Relaxed structures from a DFT study of the aqueous oxidation of the Cd-Te bond of Cd(OH)(H2O)2-TeH (a cluster model of CdTe) by H2O2; 3 further explicit waters, multistep oxidation

They can include metastable forms and fragments. Learned potentials proposed many of the starting structures.

The reactants' complex (1 Cd, 14 H, 8 O and 1 Te atoms, singlet), relaxed in B3LYP-D4 in a continuum of water:
24
pbc="F F F"
O 0.885 -0.973 1.348
Cd -0.444 0.646 1.975
O -2.109 0.028 0.455
O 0.517 2.198 0.43
Te -1.242 1.814 4.304
O 0.419 -1.666 -2.626
O 0.536 -0.23 -2.587
O -1.715 1.224 -1.946
O -0.71 -2.227 -0.255
O 2.145 0.25 -0.541
H 1.333 -1.391 2.098
H -1.828 -0.88 0.193
H -2.027 0.544 -0.39
H 0.952 2.918 0.912
H 1.244 1.678 0.007
H 0.234 1.51 5.019
H -0.045 -1.888 -1.767
H 1.222 -0.066 -1.873
H -2.417 1.027 -2.586
H -0.945 0.674 -2.23
H -0.04 -1.878 0.424
H -0.862 -3.161 -0.048
H 3.109 0.156 -0.55
H 1.787 -0.306 0.233

The products' complex (1 Cd, 14 H, 8 O and 1 Te atoms, singlet), relaxed in B3LYP-D4 in a continuum of water:
24
pbc="F F F"
O 2.501 -2.74 -0.869
Cd 1.037 -1.804 0.343
O 1.658 0.423 -0.082
O 0.005 -1.857 2.221
Te -1.724 -0.269 2.417
O -0.89 -1.505 -0.976
O -3.08 1.414 2.286
O -2.411 2.649 0.035
O -0.655 1.174 -1.377
O 3.667 -0.515 -1.689
H 3.045 -3.335 -0.332
H 3.304 -1.42 -1.436
H 2.386 0.294 -0.74
H -0.879 -0.539 -1.207
H -1.319 1.721 -0.873
H -0.596 0.703 1.682
H -1.642 -1.591 -0.364
H -2.932 1.988 3.054
H -3.233 2.835 -0.444
H -2.696 2.205 0.891
H -0.622 1.548 -2.27
H 0.898 0.814 -0.577
H 3.552 -0.449 -2.649
H 0.626 -1.743 2.956

An intermediate (1 Cd, 14 H, 8 O and 1 Te atoms, singlet), relaxed in B3LYP-D4 in a continuum of water:
24
pbc="F F F"
O 3.03 -0.773 -0.24
Cd 1.112 0.015 0.858
O -2.244 -1.629 -0.477
O 1.517 2.198 0.03
Te 0.723 -0.539 3.488
O -0.506 1.216 -1.452
O -0.138 -0.119 -0.997
O 1.769 -1.005 -2.599
O -2.647 -0.321 1.891
O -2.339 1.94 0.384
H 3.316 -1.638 0.094
H -1.915 -2.539 -0.441
H -1.449 -1.069 -0.728
H 2.387 2.247 -0.398
H 0.859 2.112 -0.704
H 0.797 -2.178 3.19
H -2.522 -0.905 1.1
H -1.957 2.641 0.933
H 0.981 -0.638 -2.096
H 2.72 -0.926 -1.175
H -1.816 -0.414 2.397
H 2.002 -0.326 -3.25
H -2.459 1.169 0.998
H -1.221 1.481 -0.806

An intermediate (1 Cd, 14 H, 8 O and 1 Te atoms, singlet), relaxed in B3LYP-D4 in a continuum of water:
24
pbc="F F F"
O -2.283 -1.68 -2.184
Cd -0.437 -1.354 -1.146
O 0.245 0.518 -2.385
O -1.419 -0.123 0.589
Te 1.967 -2.491 -0.28
O 1.919 -0.096 2.651
O 2.888 -0.902 0.362
O 0.334 1.75 1.516
O -3.566 0.335 -1.061
O 2.073 1.373 -0.681
H -2.625 -2.562 -1.977
H 0.95 0.926 -1.793
H -0.469 1.172 -2.438
H -0.873 0.641 0.9
H -2.233 0.235 0.159
H 1.258 -2.945 1.172
H 2.665 0.226 3.178
H 2.328 -0.436 1.787
H 0.913 1.145 2.056
H 0.079 2.478 2.102
H -4.431 0.061 -0.721
H -3.187 -0.477 -1.527
H 2.401 0.49 -0.315
H 1.504 1.718 0.037

An intermediate (1 Cd, 14 H, 8 O and 1 Te atoms, singlet), relaxed in B3LYP-D4 in a continuum of water:
24
pbc="F F F"
O -1.878 -1.562 0.582
Cd -0.298 -0.221 -0.789
O -1.783 -0.124 -2.353
O -0.779 1.366 0.869
Te 1.989 -1.699 0.018
O 0.896 0.607 2.79
O 2.742 -0.413 1.283
O 0.965 1.675 -1.691
O 2.898 1.945 0.159
O -3.431 -1.979 -1.602
H -2.535 -1.835 -0.111
H -1.356 -0.25 -3.213
H -1.409 -2.374 0.83
H -0.18 1.125 1.637
H -0.483 2.242 0.577
H 1.086 -2.58 1.122
H 0.516 -0.097 3.336
H 1.623 0.16 2.231
H 1.708 1.817 -1.04
H 1.397 1.43 -2.524
H 2.616 2.577 0.837
H 2.856 1.036 0.608
H -4.322 -1.599 -1.562
H -2.838 -1.249 -1.992

An intermediate (1 Cd, 14 H, 8 O and 1 Te atoms, singlet), relaxed in B3LYP-D4 in a continuum of water:
24
pbc="F F F"
O -1.976 -0.888 -2.425
Cd -0.423 -0.703 -0.952
O 0.1 1.591 -1.395
O -1.084 -0.377 1.11
Te 2.226 -1.77 -0.928
O 2.715 1.247 1.529
O 2.618 -1.548 1.021
O 0.009 1.987 1.319
O -2.112 1.68 -3.013
O 0.441 -1.983 2.461
H -1.663 -1.431 -3.164
H 0.012 1.992 -0.5
H -0.7 1.852 -1.915
H -0.501 1.115 1.347
H -2.046 -0.461 1.179
H 1.754 -3.367 -0.809
H 2.7 0.283 1.353
H 1.789 -1.749 1.558
H -0.442 2.597 1.92
H 1.773 1.523 1.492
H -2.947 2.021 -2.658
H -2.138 0.683 -2.849
H -0.229 -1.4 1.97
H 0.123 -2.892 2.349

An intermediate (1 Cd, 14 H, 8 O and 1 Te atoms, singlet), relaxed in B3LYP-D4 in a continuum of water:
24
pbc="F F F"
O 2.764 0.033 -0.791
Cd 1.109 1.387 0.223
O -2.706 0.953 0.539
O 0.941 -0.364 1.725
Te 1.746 3.932 0.937
O -0.798 1.508 -2.193
O -0.591 0.675 -1.017
O -0.662 -1.878 -1.652
O -1.599 -0.362 2.639
O 1.521 -2.294 -0.149
H 2.809 0.176 -1.749
H -2.805 1.895 0.742
H -1.922 0.899 -0.087
H 0.011 -0.428 2.074
H 1.102 -1.182 1.2
H 0.499 4.543 0.014
H -2.012 -1.237 2.694
H 0.702 -2.295 -0.716
H -0.686 -0.897 -1.434
H 2.436 -0.894 -0.671
H -2.075 0.107 1.903
H -1.492 -2.238 -1.305
H 1.842 -3.207 -0.11
H -0.132 1.169 -2.816

An intermediate (1 Cd, 14 H, 8 O and 1 Te atoms, singlet), relaxed in B3LYP-D4 in a continuum of water:
24
pbc="F F F"
O -1.843 0.46 -1.357
Cd 0.578 0.277 -0.854
O 2.87 0.106 0.047
O -0.071 -1.736 0.204
Te 0.16 2.237 1.167
O -1.985 1.616 1.017
O 1.011 -0.274 -2.875
O 2.343 2.33 1.342
O -0.006 -2.747 -2.561
O -2.034 -0.913 1.818
H -2.086 0.977 -0.538
H 2.816 0.911 0.647
H -2.099 0.055 1.568
H -2.56 2.294 1.403
H -0.815 -1.496 0.83
H 0.222 1.092 2.37
H -0.171 -2.677 -1.603
H 1.971 -0.259 -3.003
H -1.962 1.074 -2.098
H 2.912 -0.659 0.641
H 0.409 -1.862 -2.77
H 2.592 2.567 2.249
H -2.895 -1.295 1.591
H 0.643 -2.08 0.764

An intermediate (1 Cd, 14 H, 8 O and 1 Te atoms, singlet), relaxed in B3LYP-D4 in a continuum of water:
24
pbc="F F F"
O 1.839 -0.154 1.363
Cd -0.611 -0.07 0.833
O -0.178 -1.361 -1.08
O -2.943 0.367 0.253
Te -0.11 2.606 -0.007
O -0.889 -1.673 2.235
O -2.287 2.893 0.057
O 1.979 1.884 -0.327
O 0.158 -3.496 0.63
O 1.957 -0.057 -2.145
H 2.096 0.605 0.769
H 0.627 -0.966 -1.506
H 2.006 0.733 -1.532
H -1.836 -1.815 2.383
H -2.859 1.364 0.142
H -0.318 2.188 -1.602
H 2.221 -0.945 0.953
H -2.561 3.494 -0.653
H -0.243 -2.868 1.312
H 0.094 -2.212 -0.661
H 1.048 -3.694 0.957
H 2.588 2.636 -0.375
H 1.741 0.306 -3.017
H -3.521 0.234 1.02

An intermediate (1 Cd, 14 H, 8 O and 1 Te atoms, singlet), relaxed in B3LYP-D4 in a continuum of water:
24
pbc="F F F"
O 1.106 0.679 1.71
Cd -0.315 1.098 -0.112
O -1.009 -2.346 0.386
O -1.956 0.13 0.897
Te 0.795 -0.268 -2.44
O 0.284 3.076 -0.759
O 1.501 2.123 -2.808
O -0.275 -2.039 -2.232
O -1.121 0.621 3.351
O 1.51 -1.978 1.333
H 0.454 0.675 2.453
H -1.445 -1.47 0.576
H 0.592 -2.164 0.991
H 1.047 2.604 -2.017
H -2.816 0.41 0.55
H -0.372 0.314 -3.47
H -0.501 3.59 -1.001
H 2.456 2.193 -2.651
H 0.183 -2.74 -2.723
H -0.785 -2.305 -0.575
H -1.214 -0.183 3.883
H -1.569 0.414 2.476
H 2.097 -2.156 0.583
H 1.354 -0.277 1.598

An intermediate (1 Cd, 14 H, 8 O and 1 Te atoms, singlet), relaxed in B3LYP-D4 in a continuum of water:
24
pbc="F F F"
O 0.828 -1.651 2.02
Cd 0.305 0.331 0.519
O -1.983 0.469 -2.342
O -2.826 -0.278 2.033
Te 2.905 -0.325 -0.603
O -0.036 1.801 -1.192
O 2.361 1.648 -1.994
O 2.931 -2.153 0.416
O -1.442 -1.111 -0.184
O -0.656 1.176 2.274
H 0.141 -2.32 1.882
H -1.274 1.072 -1.948
H -0.846 2.111 2.109
H 1.361 1.793 -1.744
H -2.86 -0.896 2.778
H 2.226 -1.094 -1.91
H -0.281 2.666 -0.831
H 2.384 1.425 -2.937
H 3.849 -2.382 0.634
H -2.806 0.98 -2.309
H -1.802 -0.637 -0.976
H -2.085 -0.947 0.55
H -2.023 0.316 2.209
H 1.628 -1.995 1.547

An intermediate (1 Cd, 14 H, 8 O and 1 Te atoms, singlet), relaxed in B3LYP-D4 in a continuum of water:
24
pbc="F F F"
O -0.73 -2.663 1.863
Cd -0.958 -0.943 0.636
O 0.758 1.291 -1.811
O 0.837 -1.222 -0.88
Te -2.786 0.475 -0.957
O 0.152 0.735 1.796
O 0.683 -4.424 0.459
O -1.647 2.031 -1.276
O -1.096 3.029 1.091
O 2.379 1.48 0.388
H -1.602 -3.027 2.073
H 0.978 1.566 -2.713
H 3.07 0.807 0.287
H 1.026 0.913 1.362
H 0.612 -1.899 -1.537
H -2.333 -0.406 -2.31
H -0.352 1.579 1.641
H 1.607 -4.218 0.66
H 0.152 -3.763 0.998
H -0.204 1.605 -1.63
H -1.933 3.243 1.528
H -1.352 2.697 0.171
H 1.888 1.472 -0.47
H 0.851 -0.356 -1.37

An intermediate (1 Cd, 14 H, 8 O and 1 Te atoms, singlet), relaxed in B3LYP-D4 in a continuum of water:
24
pbc="F F F"
O -0.485 -2.441 1.809
Cd -1.042 -0.992 0.345
O 0.248 0.517 -3.005
O 0.915 -1.062 -0.935
Te -3.095 -0.23 -1.402
O -0.307 1.029 1.291
O 1.823 -1.776 2.828
O -2.159 1.224 -2.303
O -1.045 2.833 -0.564
O 2.32 0.199 1.079
H -1.204 -2.57 2.444
H 0.185 0.025 -3.837
H 1.569 -0.585 -0.374
H 0.673 0.948 1.253
H 3.197 0.599 1.174
H -2.672 -1.456 -2.466
H -0.553 1.745 0.643
H 0.902 -2.04 2.491
H 1.681 -1.446 3.728
H -0.705 0.777 -2.77
H -1.718 3.453 -0.248
H -1.519 2.238 -1.233
H 2.249 -0.509 1.778
H 0.74 -0.479 -1.724

An intermediate (1 Cd, 14 H, 8 O and 1 Te atoms, singlet), relaxed in B3LYP-D4 in a continuum of water:
24
pbc="F F F"
O 0.171 1.886 -1.25
Cd 0.133 -0.083 0.171
O 0.581 -1.767 1.874
O -1.977 -0.448 -0.24
Te 2.626 -0.829 -1
O -0.209 1.386 1.969
O 2.571 1.11 -2.057
O 2.632 -2.504 0.456
O -2.866 0.976 1.788
O -2.115 0.912 -2.502
H -0.554 1.652 -1.874
H -0.091 -2.465 1.84
H -2.167 -1.398 -0.25
H 1.036 1.685 -1.712
H -2.642 0.361 1.02
H 3.509 0.011 0.129
H 0.174 1.027 2.785
H 2.792 0.94 -2.986
H 1.407 -2.16 1.443
H 3.531 -2.65 0.79
H -1.197 1.317 2.082
H -3.247 0.407 2.473
H -2.135 0.313 -1.694
H -1.963 0.321 -3.254

An intermediate (1 Cd, 14 H, 8 O and 1 Te atoms, singlet), relaxed in B3LYP-D4 in a continuum of water:
24
pbc="F F F"
O -0.189 -1.062 -1.345
Cd -0.788 -0.05 0.688
O 1.396 -0.737 1.697
O -1.66 -1.775 1.629
Te 0.376 2.536 0.431
O -2.893 1.022 0.052
O 2.314 1.433 0.495
O -1.613 3.303 -0.126
O 2.377 -0.193 -1.617
O -0.731 -3.481 -0.155
H 0.762 -0.82 -1.496
H 1.921 0.027 1.327
H -2.625 -1.704 1.602
H -0.216 -2.015 -1.088
H 2.426 0.471 -0.871
H 0.55 2.401 -1.212
H -3.152 0.738 -0.837
H 3.038 2.039 0.716
H 1.721 -1.523 1.233
H -1.861 3.983 0.521
H -2.528 1.957 -0.055
H 2.494 0.323 -2.428
H -1.118 -2.904 0.58
H -0.004 -3.97 0.258

The products' complex (1 Cd, 14 H, 8 O and 1 Te atoms, singlet), relaxed in B3LYP-D4 in a continuum of water:
24
pbc="F F F"
O 2.726 -0.133 1.465
Cd 0.426 -0.373 0.595
O -1.874 -0.506 -0.225
O 0.237 1.797 0.87
Te -0.202 3.22 -0.933
O -1.442 -3.055 -1.011
O -0.84 4.286 -2.698
O 0.663 -2.526 0.402
O -0.433 -0.692 2.881
O 1.251 0.073 -1.682
H 3.036 0.774 1.31
H 2.221 0.063 -1.688
H 3.35 -0.694 0.976
H -0.365 2.006 1.601
H -1.983 0.093 -0.98
H -1.63 2.368 -1.006
H -0.585 -2.942 -0.467
H -1.345 5.06 -2.403
H -1.959 -3.732 -0.549
H 1.49 -2.709 -0.067
H -1.33 -0.329 2.959
H -0.536 -1.641 3.058
H 1.01 1.016 -1.808
H -1.888 -1.425 -0.602

The reactants' complex (1 Cd, 14 H, 8 O and 1 Te atoms, singlet), relaxed in B3LYP-D4 in a continuum of water:
24
pbc="F F F"
O 0.423 -1.254 0.638
Cd -0.846 0.388 1.365
O -2.798 -0.786 0.24
O -1.083 1.551 -0.683
Te -2.14 1.239 3.63
O 0.732 -0.358 -3.12
O 0.97 0.824 -2.331
O 1.215 1.831 1.462
O -0.891 -1.776 -1.511
O 2.43 0.06 -0.265
H 0.524 -1.941 1.313
H -3.11 -1.504 0.811
H 1.571 1.812 2.363
H -0.371 1.289 -1.321
H -0.961 2.503 -0.545
H -0.726 1.806 4.307
H 0.089 -0.884 -2.561
H 1.634 0.523 -1.641
H -2.298 -1.232 -0.482
H 1.853 1.315 0.918
H -0.892 -2.715 -1.751
H -0.332 -1.697 -0.66
H 3.273 -0.415 -0.301
H 1.733 -0.577 0.122

An intermediate (1 Cd, 14 H, 8 O and 1 Te atoms, singlet), relaxed in B3LYP-D4 in a continuum of water:
24
pbc="F F F"
O 0.859 -1.799 -0.809
Cd 0.521 0.335 -1.089
O -0.084 1.072 1.054
O 2.789 0.917 -0.365
Te -0.073 2.148 -3.063
O -1.931 -0.863 -0.941
O -1.622 -2.216 -1.349
O -1.442 3.28 0.173
O -1.652 -1.077 1.735
O 0.539 -2.626 1.655
H 1.567 -2.129 -1.381
H -0.605 1.893 0.875
H -0.72 0.419 1.426
H 3.111 0.274 0.288
H 3.41 0.845 -1.108
H 1.34 2.991 -2.795
H -1.987 -0.943 0.049
H -0.611 -2.217 -1.224
H -1.078 4.141 0.431
H -1.149 3.154 -0.755
H -2.293 -1.282 2.432
H -0.895 -1.718 1.831
H 1.244 -2.269 2.214
H 0.764 -2.33 0.716

A reactant or product on its own (1 Cd, 6 H, 4 O and 1 Te atoms, singlet), relaxed in B3LYP-D4 in a continuum of water:
12
pbc="F F F"
O 2.111 -0.013 -2.048
Cd 0.952 -0.452 -0.368
O -1.303 -0.491 -1.242
O 0.434 1.767 0.446
O 0.51 -1.541 1.378
Te -0.931 -0.858 2.581
H 2.758 -0.723 -2.171
H -1.511 0.312 -1.746
H -1.907 -0.473 -0.481
H -0.108 1.596 1.24
H 1.223 2.227 0.776
H -2.228 -1.351 1.637
